The adsorbed product of the step H2O → OH* + H* (H2O dissociates at a bond to H) on Ir(111) (clean surface) (surface coverage 0.98 nm⁻²) was studied in r2SCAN on r2SCAN+rVV10 geometries (remark: the product may have lower forms), where its Φ_(surface+adsorbate) equals 5.40 eV. Reacted AlMe2(OiPr) (split into C4H10AlO (on Al and Ru) and CH3 (on Ru)) on RuAl(110) (clean surface) (surface coverage 1.00 nm⁻²) was studied in r2SCAN on r2SCAN+rVV10 geometries (remark: other products may be lower), where its Φ_(surface+adsorbate) equals 3.88 eV. Within r2SCAN on r2SCAN+rVV10 geometries, intact adsorbed NF3 on Ru(0001)-p(2×2)-O (θ = 1/4, hcp sites) (surface coverage 0.99 nm⁻²) (remark: at best metastable, as a reacted form is lower) is found to have a Φ_(surface+adsorbate) of 5.02 eV. Intact adsorbed imidazole on Mo(110)-(2×1) with 0.5 ML of O in threefold hollow sites (surface coverage 0.89 nm⁻²) was studied in r2SCAN on r2SCAN+rVV10 geometries (remark: at best metastable, as a reacted form is lower), where its Φ_(surface+adsorbate) equals 3.45 eV. Within r2SCAN on r2SCAN+rVV10 geometries, reacted SiHCl3 (split into Cl2HSi (on Si and Ti) and Cl (on Ti)) on bare C54-TiSi2(001) (coverage 0.64 per nm²) (remark: the thin slab distorts; the surface is metastable, as it has a lower form; other products may be lower) is found to have a Φ_(surface+adsorbate) of 4.02 eV. Within r2SCAN on r2SCAN+rVV10 geometries, intact adsorbed O3 on (111) face of TiN with a full O adlayer, one-third H-capped, occupying the positions of the missing next N layer (surface coverage 1.08 nm⁻²) (remark: an idealized termination; at best metastable, as a reacted form is lower; a bond of the surface opens) is found to have a Φ_(surface+adsorbate) of 4.54 eV. Intact adsorbed NMe3 on clean Si-Co-Si trilayer-terminated CoSi$_{2}$(111) (surface coverage 0.91 nm⁻²) was studied in r2SCAN on r2SCAN+rVV10 geometries, where its Φ_(surface+adsorbate) equals 3.95 eV. Within r2SCAN on r2SCAN+rVV10 geometries, reacted MoF6 (split into F5Mo (on N and Ta) and F (on Ta)) on clean cubic TaN(100) in a distorted geometry (surface coverage 0.65 nm⁻²) (remark: the thin slab distorts; the surface is metastable, as it has a lower form; other products may be lower) is found to have a Φ_(surface+adsorbate) of 4.72 eV. Within r2SCAN on r2SCAN+rVV10 geometries, intact adsorbed PH3 on NiAl(110) (clean surface) (surface coverage 1.08 nm⁻²) is found to have a Φ_(surface+adsorbate) of 4.14 eV. Intact adsorbed EtSH on pristine NiSi(010) in the Pnma setting with b as the smallest lattice parameter (surface coverage 0.89 nm⁻²) was studied in r2SCAN on r2SCAN+rVV10 geometries (remark: the thin slab distorts; the surface is metastable, as it has a lower form; at best metastable, as a reacted form is lower), where its Φ_(surface+adsorbate) equals 3.88 eV. Reacted H2O2 (split into 2 × OH (on Cu)) on Cu(111) (clean surface) (surface coverage 1.14 nm⁻²) was studied in r2SCAN on r2SCAN+rVV10 geometries (remark: other products may be lower), where its Φ_(surface+adsorbate) equals 4.25 eV. Within r2SCAN on r2SCAN+rVV10 geometries, the adsorbed product of the step aniline → NHPh* + H* (aniline dissociates at a bond to H) on W(110) (clean surface) (surface coverage 0.88 nm⁻²) (remark: the product may have lower forms) is found to have a Φ_(surface+adsorbate) of 3.95 eV. Within r2SCAN on r2SCAN+rVV10 geometries, reacted AsH3 (split into As (on Co) and 3 × H (on Co)) on bare Co(0001) (coverage 1.19 per nm²) (remark: other products may be lower) is found to have a Φ_(surface+adsorbate) of 5.01 eV.